r2SCAN+rVV10 run on uncovered Ta(110) surface, etch step CF4(g) → CF (on 3 Ta) + 3 F (each on 3 Ta) (CF4 breaking its C-F bond), 1.23 nm² surface cell finished: F-C separation at the saddle point (bond broken in the reaction) = 1.78 Å, lower-bound estimate of the imaginary harmonic frequency at the transition state = 604 cm⁻¹
r2SCAN+rVV10 run on bare β-Mo2N(001), etch step CH3F(g) → CH3 (on 1 Mo) + F (on 1 Mo) (CH3F breaking its C-F bond), 1.44 nm² cell (remark: its electronic state is in doubt; r2SCAN+rVV10's magnetism here may be an artefact; the surface is metastable, as it has a lower form) finished: F-C separation at the saddle point (bond broken in the reaction) = 1.85 Å, lower-bound estimate of the imaginary harmonic frequency at the transition state = 650 cm⁻¹